Calculated properties

NbNiCuAl in F-43m; r²SCAN-L; calculated band gap: 0.00 eV
tetragonal V3O4 in I4/mmm, in the unit cell of Ti3O4; r2SCAN (remark: doubtful: the cells may be in different spin or electronic states, so their differences needn't come from the stated change); density of states within about 0.2 eV of the Fermi energy: 0.962 states/eV per atom; spin polarisation near the Fermi level: 87.27 %; maximum atom-resolved spin moment: 1.891 μB
rhombohedral CaIrCuZn in R3m; HSE06 (remark: without LO-TO splitting); highest optical phonon frequency at Γ: 236 cm-1
cubic Cs2KRhCl6 in Fm-3m; rSCAN (remark: doubtful: it includes the strain energy of another functional's geometry); formation energy per atom: -1.71 eV/atom
tetragonal PbFe2S4 in I4/m; MS-PBEl; harmonic mean of the directional hole effective masses: 0.811 m₀; maximum atom-resolved spin moment: 3.373 μB
cubic Co4MnFe3 in Im-3m; r²SCAN+rVV10 (remark: doubtful); ΔH_mix relative to CoFe (Pm-3m) and CoMn (Pm-3m): -33.64 meV/atom
monoclinic C4O6 in P2_1/c; rVV10; V/N: 11.1 Å³/atom
tetragonal Sn2Hg2ZnS5 in I-4m2; PBEsol; wavenumber of the lowest-lying optical phonon at the Brillouin zone centre (negative if imaginary): -67.54 cm-1
CdSiN2 in I-42d; SOGGA; formation energy per atom: -0.69 eV/atom
Rb2NaLiZn2O4 in Cm; r2SCAN (remark: doubtful); harmonic mean of the directional hole effective masses: 1.378 m₀
InAlO3 in R3m, +1.5% uniaxial strain along [11-20]; PBEsol+D3(BJ); V/N: 11.0 Å³/atom
trigonal Rb4Se3S in P3m1; LDA (remark: without LO-TO splitting); highest optical phonon frequency at Γ: 363 cm-1